r²SCAN+rVV10 run on kyawthuite (bismuth antimonate) finished: formation energy = -1.59 eV/atom
PBE+D3 run on BST50 (BaSrTi2O6) in No. 225 finished: cell volume per atom = 12.3 Å³/atom